First-principles data

| Crystal | Space group | Case | Method | Remark | Result |
|---|---|---|---|---|---|
| cubic Mg2GeO4 | Fd-3m, no. 227 | ion: H, by: interstitial, directions: 1 | r²SCAN (on a learned potential's structures, which DFT didn't relax again where its forces were small, with any size correction from that potential's own relaxations) | - | migration barrier for interstitial H along the easiest path 0.21 eV |
| tetragonal WGe | P4/nmm, no. 129 | - | r²SCAN | - | shear modulus 151 GPa; Young's modulus 366 GPa |
| TiCo5 | P4/mmm | - | r²SCAN | - | volume 11.3 Å³/atom |
| Hf15Ti7WMoO48 | Cmm2 | - | r²SCANh | - | theoretical band gap 1.31 eV |
| monoclinic Bi4PbSi5O18 | Pm, no. 6 | - | G₀W₀@r²SCAN (with r²SCAN's spin-orbit coupling added) | - | theoretical least direct gap by G0W0 with spin-orbit coupling 4.26 eV; theoretical excess of the least direct gap over the band gap by G0W0 with spin-orbit coupling 0.11 eV |
| monoclinic Al6Mg3Si2C8 | P2_1/c, no. 14 | - | the study of doping limits (r²SCAN, against HSE06's band edges) | - | p-type doping limit above the valence-band top 0.88 eV; n-type doping limit below the conduction-band bottom 1.67 eV; lower doping limit 0.88 eV |
| monoclinic PdBa2Si(001) slab | P2_1/m, no. 11 | - | r²SCAN | - | surface energy 0.36 J/m2 |
| tetragonal Tc2Mo2Ti3(001) slab | I4/mmm, no. 139 | - | r²SCAN | - | surface energy 2.45 J/m2 |
| tetragonal RuZn8Mg31O40 | P4/mmm, no. 123 | - | r²SCAN | - | bulk modulus 174 GPa |
| orthorhombic ordered Li2CuAs0.5P0.5(100) slab | Pmn2_1, no. 31 | - | r²SCAN | - | surface energy 0.52 J/m2 |
| CaInGaO4 | Pnma | - | r²SCAN | - | formation energy -2.34 eV/atom |
| CsSe4S5 | P-1 | - | r²SCAN+rVV10 | - | shear modulus 4 GPa; Young's modulus 12 GPa |
| rhombohedral MoSr2H6 | R-3m, no. 166 | - | HSE | the magnetic order is undecided | largest atomic moment 0.76 μB; magnetisation 0.20 T; lead of parallel spins over the best other order 0.0 meV per magnetic atom |
| orthorhombic YEu2LiS4 | Pnma, no. 62 | - | r²SCAN | the magnetic order is undecided | largest atomic moment 6.74 μB; magnetisation 0.86 T; size of the spin polarisation at Fermi level 92 %; lead of parallel spins over the best other order 3 meV per magnetic atom |
| tetragonal SrGeN2 | I-42d, no. 122 | - | GGA-PBEsol | - | net magnetic moment 0.00 μB/atom |
| orthorhombic TlHo3As4O16 | Pmmn, no. 59 | - | HSE | 4f levels left out | theoretical band gap 4.17 eV |
| Pd5Pb3 | Pmmn | (010) surface | r²SCAN | - | surface energy 0.85 J/m2 |
| trigonal In4Sr3Se5 | P-3m1, no. 164 | - | r²SCAN+rVV10 | - | theoretical band gap 1.01 eV |
| monoclinic WZrTeO8 | C2, no. 5 | - | DD-r²SCANH with spin-orbit coupling | - | theoretical band gap 5.30 eV |
| rhombohedral ThBi26Te11Se8S3(0001) slab | R3, no. 146 | - | r²SCAN | - | adsorption energy of whole H2O in r2SCAN -0.65 eV |
| cubic BiCuNi | Fm-3m, no. 225 | - | r²SCAN+rVV10 | - | bulk modulus 108 GPa |
| trigonal Ge3Se2S | P3m1, no. 156 | - | r²SCAN+rVV10 | - | bulk modulus 40 GPa |
| rhombohedral SnSiO3 | R-3, no. 148 | - | evGW0 | - | theoretical band gap 4.31 eV |
| orthorhombic Pt2FeW | Pmmn, no. 59 | - | r²SCAN | - | formation energy -0.26 eV/atom |